According to ωB97M-V//ωB97X-D3(BJ), the dissociation of gaseous CHF$_{2}$CF$_{2}$⁻ into CHF$_{2}$ and CF$_{2}$⁻ (parent molecule: 1,1,2,2-tetrafluoroethyl radical) (remark: not checked against measurements) has a dissociation energy at 0 K of 3.77 eV. At the ωB97M-V//ωB97X-D3(BJ) level, the gas-phase dissociation GaCl2(OiPr)⁻ → GaCl2⁻ + OiPr (remark: not checked against measurements) shows a dissociation energy at 0 K of 2.10 eV. At the ωB97M-V//ωB97X-D3(BJ) level, the gas-phase dissociation Mn(MeCp)(CO)3⁻ → Mn(CO)3 + MeCp⁻ (remark: not checked against measurements; the double hybrid and the other functionals disagree; a structure keeps a stray imaginary mode; the ion is at best metastable; a dipole-bound anion wouldn't show in this basis) shows a dissociation energy at 0 K of 2.88 eV. At the ωB97M-V//ωB97X-D3(BJ) level, the gas-phase fragmentation of SiHCl$_{2}$I⁺ to I⁺ and neutral SiHCl$_{2}$ (remark: not checked against measurements) shows a dissociation energy at 0 K of 3.76 eV. According to ωB97M-V//ωB97X-D3(BJ), the gas-phase dissociation AlMe(nPr)⁺ → AlMe + nPr⁺ (rearranged) (remark: not checked against measurements) has a dissociation energy at 0 K of 2.90 eV. According to ωB97M-V//ωB97X-D3(BJ), the gas-phase dissociation Zr(SiCl3)Cl3⁻ → Zr(SiCl3)Cl2 + Cl⁻ (remark: not checked against measurements) has a dissociation energy at 0 K of 3.37 eV. At the ωB97M-V//ωB97X-D3(BJ) level, the gas-phase dissociation GeH(OMe)3⁺ → Ge(OMe)3 + H⁺ (remark: not checked against measurements) shows a dissociation energy at 0 K of 7.46 eV. At the ωB97M-V//ωB97X-D3(BJ) level, the gas-phase Br-loss channel [SnClBr$_{3}$]⁺ → [SnClBr$_{2}$]⁺ + Br (remark: not checked against measurements) shows a dissociation energy at 0 K of 0.90 eV. At the ωB97M-V//ωB97X-D3(BJ) level, the gas-phase dissociation BCl3(AsH3)⁺ (in loosely held pieces) → BCl3 + AsH3⁺ (remark: not checked against measurements; DFT may falsely share the charge between the ion's pieces) shows a dissociation energy at 0 K of 0.53 eV. At the ωB97M-V//ωB97X-D3(BJ) level, anion dissociation (GeCl(OH)⁻ → Ge(OH) + Cl⁻, gas phase) (remark: not checked against measurements) shows a dissociation energy at 0 K of 1.46 eV. According to ωB97M-V//ωB97X-D3(BJ), the gas-phase dissociation IrCp(CO)⁻ → Ir(CO) + Cp⁻ (remark: not checked against measurements) has a dissociation energy at 0 K of 2.92 eV. According to ωB97M-V//ωB97X-D3(BJ), the gas-phase fragmentation of SiHClBrI⁺ to I⁺ and neutral SiHClBr (remark: not checked against measurements) has a dissociation energy at 0 K of 3.69 eV. At the ωB97M-V//ωB97X-D3(BJ) level, the gas-phase dissociation AsHPh⁻ → AsH + Ph⁻ (remark: not checked against measurements) shows a dissociation energy at 0 K of 3.34 eV. According to ωB97M-V//ωB97X-D3(BJ), the InH$_{2}$ + PH$_{3}$⁺ product channel in the gas-phase dissociation of InH$_{2}$(PH$_{3}$)⁺ (remark: not checked against measurements) has a dissociation energy at 0 K of 4.33 eV. According to ωB97M-V//ωB97X-D3(BJ), the gas-phase dissociation CH3CHF⁺ → CH3CH + F⁺ (parent molecule: 1-fluoroethyl radical) (remark: not checked against measurements; a ground state's spin is unsure) has a dissociation energy at 0 K of 14.91 eV. According to ωB97M-V//ωB97X-D3(BJ), the gas-phase F-loss channel [SiF$_{3}$(NCO)]⁺ → [SiF$_{2}$(NCO)]⁺ + F (remark: not checked against measurements) has a dissociation energy at 0 K of 3.30 eV.